orthorhombic Cu2Ga5O2N (Cmm2) by r2SCAN meta-GGA => crystallographic density D_x 6.51 g/cc, E_compound − E_competing phases 197 meV per atom, cohesive energy E_c 3.93 eV per atom, density of states at the Fermi energy 0.11 per eV per atom
monoclinic SrZnSn5 (C2/m) by r2SCAN meta-GGA => magnetic moment per atom 0.0 μB/atom
monoclinic Cu2Co5O8 (P2/m) by r²SCAN+U => formation energy -1.0 eV per atom
trigonal MnSnVO6 (P312) by r²SCAN+U+rVV10 => crystallographic density D_x 5.80 g/cc, E_compound − E_competing phases 64 meV per atom
tetragonal HfNbO4 (I41md), double counting: following, bands: r2scan, kelvin: 600 by r²SCAN+DMFT at 600 K, paramagnetic => E_g (DMFT, paramagnetic) 0.0 eV, largest screened local moment along one axis from paramagnetic DMFT 0.67 μB, maximum instantaneous local moment along a single axis (DMFT) 1.47 μB
hexagonal TcMnOs6 (P-6m2) by r2SCAN meta-GGA => computed band-gap energy 0.0 eV
monoclinic copper difluoride by r2SCAN meta-GGA => crystallographic density D_x 4.90 g/cc, cohesive energy E_c 3.72 eV per atom; vs experiment: density 4.85 g/cm³, cohesive energy 3.55 eV per atom (heats of formation)
tetragonal Na4CdNiO3 (P4/mmm) by r2SCAN meta-GGA => mean atomic volume 15 A^3/atom